[RPBE at r2SCAN's lattice] monoclinic hafnium(IV) oxide, defect pair of H at an interstitial site and Nb on the Hf site (H_i–Nb_Hf), charge state -1, C1 symmetry: bond length H-Nb (at the defect) = 1.788 Å